We ran DFT (PBEsol) on Cd5Mg2Te7 (R3m) and found that its computed bandgap energy is 0.95 eV.
We ran optB88-vdW on PtSSe (I212121) and found that its heat of formation is 0.05 eV atom⁻¹.